Computed values

[r2SCAN+SOC] Ti3Te (Pm-3n, #223), uniaxially strained by +1% along [001]: density of electronic states g(E) within roughly 0.2 eV on either side of the Fermi level = 1.435 states/eV per atom, strain energy Es = 0.996 meV/atom, σ_uniaxial (tensile > 0) = 1.688 GPa